Simulation summary

Task: estimate the BEEF-vdW result for Cu2Ag3Al4 (Fmm2) (remark: doubtful: it includes the strain energy of another functional's geometry).
Answer: alloy formation enthalpy from the I4/mmm parent compounds Cu5Al4 and Ag5Al4 46.39 meV/atom